zinc-blende InP, Ga_P, charge +3, spin 1/2, about Cs symmetry, nucleus: P with 4 In at 2.56 to 2.59 Å, 3.21 Å from the atom with the most spin, mean of 2 alike by r2SCAN on HSE06 geometries (remark: this charge is never the stable one; the isotropic part lacks core polarization) → isotropic ³¹P hyperfine coupling a 133 MHz, axial ³¹P hyperfine coupling b (A∥ = a + 2b) 28.7 MHz
cubic GaP, (V_Ga–Si_Ga) defect complex, charge -1, spin 1/2, about C1 symmetry, nucleus: P with 4 Ga at 2.36 to 2.38 Å, 3.84 Å from the atom with the most spin, the lower in isotropic coupling's size of 2 such by r2SCAN on HSE06 geometries (remark: the isotropic part lacks core polarization) → isotropic ³¹P hyperfine coupling a 44.7 MHz, axial ³¹P hyperfine coupling b (A∥ = a + 2b) 16.9 MHz